1. BaCoTeO6 in P312: r²SCAN+U+rVV10 largest atomic moment 0.95 μB, magnetisation 0.00 T, lead of parallel spins over the best other order -1 meV per magnetic atom
2. MnSn(PO4)2 in P2_1/m: r²SCAN+U largest atomic moment 4.17 μB, magnetisation 0.00 T, lead of parallel spins over the best other order -3 meV per magnetic atom
3. L12 Mn3Sb: r²SCAN largest atomic moment 4.00 μB, magnetisation 0.57 T, size of the spin polarisation at Fermi level 49 %, lead of parallel spins over the best other order -119 meV per magnetic atom
4. Ho5Tl2Sb2 in Cmce: r²SCAN (remark: 4f moments left out; the magnetic order is undecided) largest atomic moment 0.08 μB, magnetisation 0.04 T, size of the spin polarisation at Fermi level 63 %, lead of parallel spins over the best other order 3 meV per magnetic atom
5. Y2Co2Zn in Immm: r²SCAN largest atomic moment 1.43 μB, magnetisation 0.26 T, size of the spin polarisation at Fermi level 16 %, lead of parallel spins over the best other order 24 meV per magnetic atom
6. YbNi4Cd in F-43m: r²SCAN (remark: the magnetic order is undecided) largest atomic moment 0.36 μB, magnetisation 0.20 T, size of the spin polarisation at Fermi level 79 %
7. ZrVCl6 in P-31c: r²SCAN+D3 largest atomic moment 2.38 μB, magnetisation 0.00 T, lead of parallel spins over the best other order -1 meV per magnetic atom
8. MnPtSb6 in C2/m: r²SCAN largest atomic moment 3.41 μB, magnetisation 0.00 T, size of the spin polarisation at Fermi level 0.00 %, lead of parallel spins over the best other order -121 meV per magnetic atom
9. Mn3NiP2 in Pmc2_1: r²SCAN largest atomic moment 3.69 μB, magnetisation 0.77 T, size of the spin polarisation at Fermi level 65 %, lead of parallel spins over the best other order -79 meV per magnetic atom
10. Ba4SnSb in I4_1/amd: r²SCAN+rVV10 largest atomic moment 0.05 μB, magnetisation 0.04 T, size of the spin polarisation at Fermi level 45 %
11. CuSeO4 in Pnma: r²SCAN largest atomic moment 0.69 μB, magnetisation 0.00 T, lead of parallel spins over the best other order -12 meV per magnetic atom; vs measured: ordered moment = 0.9 μB (for Cu, 7.2 K)
12. Mn5VO8 in C2/m: r²SCAN+U largest atomic moment 4.23 μB, magnetisation 0.29 T, lead of parallel spins over the best other order -34 meV per magnetic atom